r2SCAN gives tetragonal TiSiP (space group P4/nmm, tetragonal) a mean atomic volume of 14.8 Å^3/atom.